DFT results

r2SCAN run on trigonal BiTiTeO₆ in P-31c finished: electrons per atom (filled shells, Te 5s) = 1.1, band centre from the valence band top (filled shells, Te 5s) = -9.77 eV, electrons per atom (filled shells, Te 5p) = 1.4, band centre from the valence band top (filled shells, Te 5p) = -7.44 eV, electrons per atom (filled shells, O 2p) = 4.9, band centre from the valence band top (filled shells, O 2p) = -4.76 eV
r2SCAN run on tetragonal Ba₂Au₄ZnGe₃ in P-4m2 finished: field gradient Vzz (Ba) = -2.11 ×10²¹ V/m², field gradient's asymmetry (Ba) = 0.75, quadrupole coupling size (Ba) = 12.1 MHz, highest NQR line (Ba) = 6.57 MHz, field gradient Vzz (Zn) = 4.39 ×10²¹ V/m², field gradient's asymmetry (Zn) = 0.00
r2SCAN+U run on CrP2O6 in C2/c finished: bulk over shear modulus = 1.82, longitudinal sound speed = 5.25 km/s, transverse sound speed = 2.96 km/s, mean sound speed = 3.29 km/s, Debye temperature = 419 K, minimum lattice thermal conductivity = 1.1 W/(m K)
HSE06 run on LiAgMnCl4 in Imma finished: calculated band gap = 4.37 eV
r2SCAN shifted to the HSE06 gap run on monoclinic BaTh(PO₄)₂ in C2/c finished: onset of direct absorption at 1 per μm = 7.57 eV, calculated onset above band gap = 0.08 eV, onset of direct absorption at 10 per μm = 7.72 eV, direct absorption at 589 nm = 0.00 per μm, efficiency of an ideal solar cell 0.5 μm thick by direct absorption = 0.0 %
r2SCAN run on hexagonal Sc₃RhGa₃Si₂ in P-62m (remark: metallic, and in good metals electrons carry most of the heat) finished: bulk over shear modulus = 1.51, longitudinal sound speed = 6.32 km/s, transverse sound speed = 3.75 km/s, mean sound speed = 4.15 km/s, Debye temperature = 483 K, minimum lattice thermal conductivity = 1.2 W/(m K)
r2SCAN run on Ba2SrBiO6 in P21/c finished: elastic constant (C11) = 145 GPa, elastic constant (C12) = 81.4 GPa, elastic constant (C13) = 62.7 GPa, elastic constant (C22) = 127 GPa, elastic constant (C23) = 53.5 GPa, elastic constant (C33) = 153 GPa
r2SCAN run on tetragonal La₅Ru₂Pd in I4/mcm, recoil-free γ-ray resonance absorption by ruthenium-99 finished: isomer shift against Ru metal (Ru) = 0.17 mm/s, quadrupole coupling (Ru) = -0.35 mm/s, field gradient Vzz (Ru) = -4.49 ×10²¹ V/m², field gradient's asymmetry (Ru) = 0.36